Calculated properties

Formula	Space group	Case	Functional	Remark	Result
InGaZnO<sub>4</sub>	P2/m	Al<sub>Ga</sub>–O<sub>i</sub> complex, Ga and Zn ordered in rows, charge +1, spin 1/2, about Cs symmetry, nucleus: O with 1 O at 1.31 Å and 2 In at 2.27 Å, part of the defect, 1.31 Å from the atom with the most spin	r2SCAN on HSE06 geometries	in a test radical the isotropic part was over 25% off the all-electron value	¹⁷O Fermi contact term -54.8 MHz; axial component of the ¹⁷O hyperfine tensor, (A∥ − A<sub>iso</sub>)/2 -72.4 MHz
interfacial Sn in the Cu(111)/Al<sub>2</sub>O<sub>3</sub>(0001) coincidence interface (alpha polymorph of Al<sub>2</sub>O<sub>3</sub>, O-terminated)	-	one solute atom per 0.72 nm², matched at 13:4 surface cells, rotated by 13.9°, Al2O3 strained by -4.2% and -4.2%	RPBE	the same calculation in r2SCAN missed its lab check; an idealized interface, with no sites tried inside the Al2O3; the host has moments that may be an artifact; a lower, rearranged form isn't counted; the conductor would break within itself first; the fracture surfaces are metastable; the bare oxygen-rich face may have a lower form	Rice-Wang change in cleavage work per impurity atom (negative when embrittling), impurity left on the Cu side of the cleaved interface 0.14 eV
surface step CH<sub>2</sub>C(C)C(C)CHO* + O* → CH<sub>2</sub>C(C)C(C)CO* + OH* on the (0001) face of ruthenium	-	-	optB88-vdW//rev-vdW-DF2	not checked against measurements	energy of reaction with all species adsorbed separately 0.89 eV
amorphous phase of In-Ga-Zn-O with 1:4:1 cation stoichiometry	-	O atom (neighbours Ga at 1.92 Å (which has 5 O), Ga at 1.95 Å (3 O), In at 2.19 Å (5 O); 2.67 Å from the defect) at an O vacancy (charge +1; the missing O was bonded to 3 Ga; nearest metals Ga at 1.8 Å, Ga at 2.4 Å, Ga at 2.8 Å, Ga at 2.9 Å and Ga at 3.1 Å)	LAK on r2SCAN geometries	a learned potential made the glass; this form is never the stable one in HSE06	s-projected atomic spin population (PAW sphere) 0.006 electrons; spin-up minus spin-down p occupancy of the atom's PAW sphere 0.056 electrons
cyclo[CCHCH(O)CHCHCH]* + O* → cyclo[CCCH(O)CHCHCH]* + OH* on Mo(321)	-	-	RPBE//rev-vdW-DF2	not checked against measurements	energy of reaction with all species adsorbed separately -0.22 eV
intermediate in the aqueous oxidation of the Si-H bond of Si(OSiH3)3-H (a cluster model of silicon's native oxide) by H2O2	-	3 further explicit waters, etchant at 1 mol/L, multistep oxidation; at this point: adduct	ωB97M-V/SMD//B3LYP-D4	-	Si-H WBO (bond to leaving group) 0.79; intrinsic atomic orbital (IAO) charge on the Si center 1.60 e; intrinsic atomic orbital (IAO) charge of the departing hydrogen -0.23 e
Si(110) with a full monolayer of H, one bound to each top Si atom	-	Mo atom (in ClMoO2; bonded to 2 O and Cl, and to Si of the surface) of the adsorbed product of the step Si-H* + MoO2Cl2 → Si-MoO2Cl* + HCl, coverage 0.80 per nm²	r2SCAN on r2SCAN+rVV10 geometries	the product may have lower forms; less sure, as electrons probably drifted into a level that the hole pulls down	QTAIM charge of Mo in the presence of the core hole, including the hole's charge 1.61 e; increase in the adsorbate's Bader electron population with the core hole (an overestimate of the charge transfer) 0.85
the aqueous cleavage of the Si-F bond of Si(OSiH3)2(OH)-F (a cluster model of fluorinated SiO2) by water	-	3 further explicit waters, in pure water, associative path	LC-ωPBE-D3(BJ)/SMD//B3LYP-D4	this method missed its lab check; the change with temperature is unreliable	log10 k (Eyring, per bond, k in s⁻¹, 80 °C, pure water) 2.1; log10 k (Eyring, per bond, k in s⁻¹, 160 °C, pure water) 2.3
ferroelectric orthorhombic HfO<sub>2</sub>	-	Si<sub>i</sub> defect	DD-RSH-CAM	the guest may have taken a host atom's site	distance between Si and its nearest neighbor Hf in the -4 charge state 2.46 angstrom
η-MgZn<sub>2</sub>	-	r2SCAN structure	LAK + Boltzmann transport with a constant mean free path	not checked against measurements	[ρ(B) − ρ(0)]/ρ(0) (orbital, B ⊥ J, mean of three axes, Bλ = 100 T nm) 4.2 %; [ρ(B) − ρ(0)]/ρ(0) (orbital, B ⊥ J, mean of three axes, Bλ = 1000 T nm) 100 %; longitudinal orbital MR (three-axis average, field × mean free path = 100 T nm) 1.6 %; longitudinal orbital MR (three-axis average, field × mean free path = 1000 T nm) 24 %
surface reaction Ti(NH<sub>3</sub>)Cl<sub>2</sub>_ads → Ti(NH<sub>2</sub>)Cl<sub>2</sub>_ads + H_ads on TiN(100), N/Ti termination	-	-	r2SCAN+rVV10//rev-vdW-DF2	the same calculation in rev-vdW-DF2 missed its lab check	E<sub>a</sub> from the adsorbed reactant 0.69 eV
Hdmap adsorbed on Ni(111)	-	Hdmap: 1-dimethylamino-2-propanol	detailed balance with unit sticking on optB88-vdW//rev-vdW-DF2	the same calculation in rev-vdW-DF2 missed its lab check on binding energies	log₁₀ of the desorption rate coefficient in s⁻¹ at 200 °C 5.1; log₁₀ of the desorption rate coefficient in s⁻¹ at 300 °C 7.3; log₁₀ of the desorption rate coefficient in s⁻¹ at 400 °C 8.8